Simulation summary

2×1-reconstructed Ge(001), otherwise H-terminated, reaction Sb(CH3)3(g) → Sb(CH3)2* + CH3* (dissociative adsorption) at the two atoms of one dimer (bare Ge and bare Ge), 2.56 nm² cell | HSE06-D3(BJ)//r²SCAN+rVV10 with a ωB97M-V cluster correction (remark: r2SCAN+rVV10 missed its lab check on barriers; one fragment hasn't reached its own site; other bonds change too) | activation energy of the reverse reaction: 2.32 eV